DFT results

Pt<sub>2</sub>NbMg (No. 123), (110)-oriented surface, 6.1 Å thick layer / r²SCAN+SOC (remark: doubtful: it includes the strain energy of another functional's geometry) / E<sub>surf</sub>: 1.99 J/m2
CrRbF<sub>6</sub> (No. 148), (11-20)-oriented surface, 3.8 Å thick layer / MACE-MPA-0+D3(BJ) (machine-learned potential) (remark: doubtful) / E<sub>surf</sub>: 0.20 J/m2
Mo<sub>6</sub>W<sub>5</sub>V (No. 71), (001)-oriented surface, 6.6 Å thick layer / DFT-PBEsol / E<sub>surf</sub>: 3.43 J/m2
Nb<sub>8</sub>Ge (No. 69), (010)-oriented surface, 9.7 Å thick layer / DFT-r2SCAN / E<sub>surf</sub>: 2.72 J/m2
ZnNiHf<sub>2</sub>N (No. 129), (100)-oriented surface, 6.8 Å thick layer / SevenNet-0 (machine-learned potential) / E<sub>surf</sub>: 1.22 J/m2
AgPd<sub>4</sub>Ca<sub>5</sub> (No. 123), (110)-oriented surface, 9.9 Å thick layer / DFT-r2SCAN / E<sub>surf</sub>: 0.75 J/m2
Co4Ni3 (Immm), (110) surface, 10.0 Å film / DFT-PBEsol / E<sub>surf</sub>: 2.44 J/m2
Mo<sub>2</sub>SiGe<sub>3</sub> (No. 8), (010)-oriented surface, 6.5 Å thick layer / DFT-HSE06 (remark: doubtful: it includes the strain energy of another functional's geometry) / E<sub>surf</sub>: 2.48 J/m2
Ga<sub>2</sub>Zn<sub>2</sub>Y (No. 139), (100)-oriented surface, 6.1 Å thick layer / DFT-HSE06 (remark: doubtful: it includes the strain energy of another functional's geometry) / E<sub>surf</sub>: 1.10 J/m2
Fr2Ni3S4 (Fmmm), (110) surface, 10.1 Å film / r²SCAN+rVV10 (remark: doubtful: it includes the strain energy of another functional's geometry) / E<sub>surf</sub>: 0.85 J/m2
Al<sub>2</sub>CoSi<sub>2</sub> (No. 12), (010)-oriented surface, 5.5 Å thick layer / HISS (remark: doubtful: it includes the strain energy of another functional's geometry) / E<sub>surf</sub>: 1.61 J/m2
ScPd4Au5 (P-1), (001) surface, 18.2 Å film / DFT-PBEsol / E<sub>surf</sub>: 1.51 J/m2
Ni<sub>2</sub>Ge<sub>3</sub>O<sub>8</sub> (No. 12), (110)-oriented surface, 4.9 Å thick layer / DFT-PBEsol / E<sub>surf</sub>: 1.23 J/m2
NiCo<sub>4</sub>Ru (No. 38), (110)-oriented surface, 4.3 Å thick layer / WC (remark: doubtful: it includes the strain energy of another functional's geometry) / E<sub>surf</sub>: 3.31 J/m2
RbAu2PSe4 (I222), (010) surface, 16.0 Å film / DFT-HSE06 / E<sub>surf</sub>: 0.07 J/m2
Co<sub>2</sub>ZrAs<sub>2</sub> (No. 129), (100)-oriented surface, 7.9 Å thick layer / DFT-r2SCAN (remark: doubtful: it includes the strain energy of another functional's geometry) / E<sub>surf</sub>: 1.12 J/m2
Ti<sub>4</sub>C<sub>3</sub>Bi (No. 166), (11-20)-oriented surface, 4.7 Å thick layer / DFT-HSE06 (remark: doubtful: it includes the strain energy of another functional's geometry) / E<sub>surf</sub>: 2.52 J/m2
LaO<sub>3</sub> (No. 63), (001)-oriented surface, 4.2 Å thick layer / PET-MAD-S 1.6 (machine-learned potential) / E<sub>surf</sub>: 0.62 J/m2
HoTl3 (Pm-3m), (111) surface, 5.4 Å film / DFT-PBEsol / E<sub>surf</sub>: 0.58 J/m2
NbTiSi<sub>4</sub> (No. 12), (100)-oriented surface, 13.6 Å thick layer / HSE12s (remark: doubtful: it includes the strain energy of another functional's geometry) / E<sub>surf</sub>: 1.71 J/m2
In<sub>3</sub>Hf<sub>2</sub>Mg (No. 65), (100)-oriented surface, 4.2 Å thick layer / r²SCAN+SOC (remark: doubtful: it includes the strain energy of another functional's geometry) / E<sub>surf</sub>: 1.50 J/m2
Al<sub>7</sub>In<sub>6</sub> (No. 166), (10-11)-oriented surface, 14.3 Å thick layer / DFT-PBEsol / E<sub>surf</sub>: 0.72 J/m2
SnCu<sub>8</sub> (No. 139), (001)-oriented surface, 5.6 Å thick layer / r²SCAN+D3(BJ) / E<sub>surf</sub>: 1.91 J/m2
Hf4RuRh3 (I4/mmm), (100) surface, 4.5 Å film / DFT (LDA) (remark: doubtful: it includes the strain energy of another functional's geometry) / E<sub>surf</sub>: 2.11 J/m2
sodium nickelate (No. 14), (010)-oriented surface, 13.5 Å thick layer / DFT-PBEsol / E<sub>surf</sub>: 1.08 J/m2
Sn<sub>3</sub>Pd<sub>2</sub>Mg<sub>8</sub> (No. 65), (100)-oriented surface, 4.3 Å thick layer / DFT-PBEsol / E<sub>surf</sub>: 0.62 J/m2
W<sub>2</sub>B<sub>3</sub> (No. 44), (100)-oriented surface, 9.1 Å thick layer / DFT-PBEsol / E<sub>surf</sub>: 3.73 J/m2
Sn<sub>2</sub>Al<sub>2</sub>Ba<sub>3</sub> (No. 71), (100)-oriented surface, 6.9 Å thick layer / DFT-HSE06 (remark: doubtful: it includes the strain energy of another functional's geometry) / E<sub>surf</sub>: 0.75 J/m2
NiTiAs (No. 62), (100)-oriented surface, 12.3 Å thick layer / DFT-r2SCAN / E<sub>surf</sub>: 1.89 J/m2
Ca2Hf3O8 (C2/m), (100) surface, 5.2 Å film / MACE-MPA-0 (machine-learned potential) / E<sub>surf</sub>: 0.78 J/m2
YNi4Sb2 (P42/mnm), (100) surface, 11.1 Å film / r²SCAN+rVV10 (remark: doubtful: the cells may differ in a second way, such as a distortion that only some of them made, so their differences needn't come from the stated change) / E<sub>surf</sub>: 1.45 J/m2
NbNi2 (P63/mmc), (10-10) surface, 12.3 Å film / DFT (LDA) (remark: doubtful: it includes the strain energy of another functional's geometry) / E<sub>surf</sub>: 2.74 J/m2